First-principles data

monoclinic ZrO2, calcium–fluorine complex (Ca(Zr)–F(O)), charge 0, spin 1/2, on the O site with 3 Zr at a mean 2.09 Å, about C1 symmetry, nucleus: Zr with 7 O at 2.04 to 2.35 Å, 2.06 Å from the atom with the most spin by DFT-HSE06 (remark: this charge is never the stable one; the isotropic part lacks core polarization) → ⁹¹Zr anisotropic hyperfine coupling constant b (A∥ = a + 2b) -1.02 MHz
ZrHfO4 in Pc, monoclinic, gallium–vacancy complex (Ga(Hf)–V(O)), polar orthorhombic phase, Hf and Zr in alternate (001) planes, charge +2, spin 1/2, on the O site with 2 Hf and 1 Zr at a mean 2.11 Å, about C1 symmetry, nucleus: Zr with 7 O at 2.02 to 2.32 Å, 2.32 Å from the atom with the most spin by DD-PBE0 on HSE06 geometries (remark: the isotropic part lacks core polarization) → ⁹¹Zr anisotropic hyperfine coupling constant b (A∥ = a + 2b) 0.42 MHz
zircon-type ZrSiO4, oxygen vacancy, charge +1, spin 1/2, about Cs symmetry, nucleus: Zr with 7 O at 2.03 to 2.27 Å, 3.78 Å from the atom with the most spin by DFT-HSE06 (remark: this charge is never the stable one; the isotropic part lacks core polarization) → ⁹¹Zr anisotropic hyperfine coupling constant b (A∥ = a + 2b) -4.07 MHz